one Al adatom on 4H-polytype SiC(0001) with every top Si capped by one H | r2SCAN+rVV10 (remark: may depend on the cell and k-mesh) | distance to the nearest H atom (at the easiest hop's saddle) 2.17 Å | height above the clean surface's outermost atom (at the easiest hop's saddle) 2.01 Å | Bader charge (at the easiest hop's saddle) 0.18 e | magnitude of its Hirshfeld spin moment (at the easiest hop's saddle) 0.71 μB